Simulation summary

Formula  Symmetry  Case  Functional  Electron effective mass m* [m0]
YbKBr$_3$  Pm-3m  +0.75% biaxial strain in the (111) plane  GAM  0.36
InLaS$_2$  R-3m  at 1.5 GPa  DFT-r2SCAN  1.28
Ba$_2$OHI  P-1  P-1 order with 57% unlike pairs  DFT-r2SCAN  1.31
AgRb$_2$Fr$_3$SbP  R3m  on the lattice of Fr3K2AgSbP  DFT-r2SCAN  0.18